Crystal	Symmetry	Case	Functional	Result
Ga3B3As4Sb2	P3m1, #156	lattice parameters set to Al3B3As4Sb2 values	r2SCAN meta-GGA	average nearest-neighbor distance ⟨d_NN⟩ 2.292 Å; Ga-site bond length averaged over the 4 nearest neighbours 2.433 Å
delafossite copper indium oxide	R-3m, #166	uniaxial strain ∥ [11-20]: +1.5%, transverse dimensions constant	HSE06 hybrid DFT	average nearest-neighbor distance ⟨d_NN⟩ 1.928 Å; minimum first-shell coordination distance d_min of Cu 1.843 Å; largest Cu–ligand distance in the first coordination shell 1.843 Å
cobalt phosphosulfide (CoPS)	Pmn2_1, #31	uniaxial strain ∥ [100]: +2%, transverse dimensions constant	HSE06 hybrid DFT	average nearest-neighbor distance ⟨d_NN⟩ 2.181 Å; minimum first-shell coordination distance d_min of P 2.159 Å; largest P–ligand distance in the first coordination shell 2.249 Å
strontium indate (SrIn2O4)	Pnma, #62	+1.6% (001) biaxial strain, out-of-plane dimension fixed	r2SCAN meta-GGA	average nearest-neighbor distance ⟨d_NN⟩ 2.240 Å; minimum first-shell coordination distance d_min of Sr 2.568 Å; largest Sr–ligand distance in the first coordination shell 2.795 Å
Ni3In2Ge	P6/mmm, #191	-2.4% (11-20) biaxial strain, out-of-plane dimension fixed	DFT (PBEsol)	average nearest-neighbor distance ⟨d_NN⟩ 2.489 Å; minimum first-shell coordination distance d_min of In 2.591 Å; largest In–ligand distance in the first coordination shell 2.837 Å
Cu2SiS3	Imm2	on the lattice of Cu2GeS3	r2SCAN meta-GGA	average nearest-neighbor distance ⟨d_NN⟩ 2.208 Å; Si-site bond length averaged over the 4 nearest neighbours 2.209 Å
AuCu2	Immm, #71	-	r2SCAN meta-GGA	average nearest-neighbor distance ⟨d_NN⟩ 2.602 Å; length of lattice vector a 2.746 Å; b lattice parameter 3.564 Å; Cu-site bond length averaged over the 12 nearest neighbours 2.676 Å
SrAg2PbGe	Imm2, #44	lattice parameters set to SrAg2GaGe values	r2SCAN meta-GGA	average nearest-neighbor distance ⟨d_NN⟩ 2.707 Å; Pb-site bond length averaged over the 4 nearest neighbours 2.733 Å
Fe3GaSi2	P6/mmm, #191	+1.6% (0001) biaxial strain, out-of-plane dimension fixed	r2SCAN meta-GGA	average nearest-neighbor distance ⟨d_NN⟩ 2.427 Å; minimum first-shell coordination distance d_min of Si 2.413 Å; largest Si–ligand distance in the first coordination shell 2.413 Å
HfNb2TaN4	P3m1	on the lattice of HfNb2VN4	r2SCAN meta-GGA	average nearest-neighbor distance ⟨d_NN⟩ 2.175 Å; Ta-site bond length averaged over the 6 nearest neighbours 2.171 Å
hafnium(IV) nitride (Hf3N4)	C2/m, #12	-2.25% (001) biaxial strain, out-of-plane dimension fixed	r2SCAN meta-GGA	average nearest-neighbor distance ⟨d_NN⟩ 2.122 Å; minimum first-shell coordination distance d_min of N 2.083 Å; largest N–ligand distance in the first coordination shell 2.331 Å
ordered Mg0.4Zn0.6O	I4/mmm, #139	+3% (001) biaxial strain, out-of-plane dimension fixed	r2SCAN meta-GGA	average nearest-neighbor distance ⟨d_NN⟩ 2.118 Å; minimum first-shell coordination distance d_min of Zn 2.118 Å; largest Zn–ligand distance in the first coordination shell 2.189 Å
PrNiB2	Amm2, #38	lattice parameters set to PrNiC2 values	DFT (PBEsol)	average nearest-neighbor distance ⟨d_NN⟩ 1.930 Å; average distance from the B site to its first coordination shell 1.584 Å
copper(III) fluoride (CuF3)	C2/m, #12	-2.4% (001) biaxial strain, out-of-plane dimension fixed	r²SCAN+D3(BJ)	average nearest-neighbor distance ⟨d_NN⟩ 1.883 Å; minimum first-shell coordination distance d_min of Cu 1.883 Å; largest Cu–ligand distance in the first coordination shell 1.884 Å
Ba2CaZn3O3S3	R3	-4.5% biaxial strain in the (0001) plane, other dimensions held	r2SCAN meta-GGA	average nearest-neighbor distance ⟨d_NN⟩ 2.109 Å; minimum first-shell coordination distance d_min of Ba 2.452 Å; largest Ba–ligand distance in the first coordination shell 2.462 Å
hcp cobalt	P6_3/mmc, #194	[1-100], [0001] shear strain component = +4.5%	DFT (PBEsol)	average nearest-neighbor distance ⟨d_NN⟩ 2.391 Å; minimum first-shell coordination distance d_min of Co 2.391 Å; largest Co–ligand distance in the first coordination shell 2.497 Å
BeZn3Te4	R3m, #160	[1-100], [0001] shear strain component = +4.5%	r2SCAN meta-GGA	average nearest-neighbor distance ⟨d_NN⟩ 2.560 Å; minimum first-shell coordination distance d_min of Te 2.446 Å; largest Te–ligand distance in the first coordination shell 2.645 Å
TiSi2C3	I-4m2, #119	uniaxial strain ∥ [001]: +1.5%, transverse dimensions constant	r2SCAN meta-GGA	average nearest-neighbor distance ⟨d_NN⟩ 1.927 Å; minimum first-shell coordination distance d_min of Ti 2.034 Å; largest Ti–ligand distance in the first coordination shell 2.034 Å
Rb2MoCl4Br2	I4/mmm	on the lattice of Cs2MoCl4Br2	r2SCAN meta-GGA	average nearest-neighbor distance ⟨d_NN⟩ 2.725 Å; Rb-site bond length averaged over the 12 nearest neighbours 3.748 Å
HgGa4P4Te	R3m, #160	lattice parameters set to HgGa4P4Se values	r2SCAN meta-GGA	average nearest-neighbor distance ⟨d_NN⟩ 2.368 Å; Te-site bond length averaged over the 4 nearest neighbours 2.720 Å
CoNiAl2	P4/mmm, #123	lattice parameters set to CoNiZn2 values	r2SCAN meta-GGA	average nearest-neighbor distance ⟨d_NN⟩ 2.493 Å; Al-site bond length averaged over the 12 nearest neighbours 2.571 Å
Rb2HfCl2I4	C2/m, #12	uniaxial strain ∥ [100]: +1%, transverse dimensions constant	HSE06 hybrid DFT	average nearest-neighbor distance ⟨d_NN⟩ 2.875 Å; minimum first-shell coordination distance d_min of Cl 2.426 Å; largest Cl–ligand distance in the first coordination shell 2.426 Å
Y2PdSn	Amm2	on the lattice of Y2PdGe	r2SCAN meta-GGA	average nearest-neighbor distance ⟨d_NN⟩ 2.867 Å; Sn-site bond length averaged over the 9 nearest neighbours 2.979 Å
CaCu2Sn2	C2/m	on the lattice of SrCu2Sn2	r2SCAN meta-GGA	average nearest-neighbor distance ⟨d_NN⟩ 2.708 Å; Ca-site bond length averaged over the 16 nearest neighbours 3.524 Å